Simulation summary

crystal; symmetry; theory; remark; highest-frequency Γ mode without LO–TO splitting [cm⁻¹]
B₂Ni₃Pt₂; C2/m; PBEsol; without LO-TO splitting; 549
C₅Hf₄Nb; I4/m; PET-OMat-S (machine-learned potential); without LO-TO splitting; 622
Cd₂Hg₂MgSe₅; I-4m2; MACE-MPA-0 (machine-learned potential); without LO-TO splitting; 270
Ge₄Sn; I4₁/a; PBEsol; without LO-TO splitting; 271
InIrO₄; I4₁md; PBEsol; without LO-TO splitting; 741
O₅Ru₂; C2/m; PBEsol; without LO-TO splitting; 805
LaNi₂ScSi₂; P-3m1; PET-OMat-S (machine-learned potential); without LO-TO splitting; 330
Al₂Mo; Cmcm; PET-MAD-S 1.6 (machine-learned potential); without LO-TO splitting; 428
CrSbSe; P2₁3; PET-OMat-S (machine-learned potential); without LO-TO splitting; 231
HgSTe₃Zn₃; Amm2; PBEsol; without LO-TO splitting; 277
In₂La₃Mg₃Pd; P-62m; PBEsol; without LO-TO splitting; 255
Ga₂O₇Si₂; P2₁/c; SevenNet-l3i5 (machine-learned potential); without LO-TO splitting; 1150
IrRh4Al5; P4/mmm; PBEsol; without LO-TO splitting; 419
CaCu2As2; P4/nmm; PBEsol; without LO-TO splitting; 254
O₆SbSr₂Y; R-3; SevenNet-l3i5+D3(BJ) (machine-learned potential); without LO-TO splitting; 737
MgYSc4; P4/mmm; PET-OMat-S (machine-learned potential); without LO-TO splitting; 230
Pt2Au2Cu3; P-1; EAM (force field); without LO-TO splitting; 210
Br₄Cs₂F₂Ta; C2/m; PBEsol; without LO-TO splitting; 589
Ru₃ScTi₂; P4/mmm; PET-MAD-S 1.6 (machine-learned potential); without LO-TO splitting; 357
Ni₂Sc₂Zr₃; C2/m; PET-OMat-S (machine-learned potential); without LO-TO splitting; 200
RhPt5Pd4; P4/mmm; PET-MAD-S 1.6 (machine-learned potential); without LO-TO splitting; 209
Ag₄InSc₅; P4/mmm; PET-OMAD-S (machine-learned potential); without LO-TO splitting; 216
PtPd5; C2/m; MACE-MPA-0 (machine-learned potential); without LO-TO splitting; 207
Mn5Co; Cmmm; PBEsol; "doubtful; without LO-TO splitting"; 292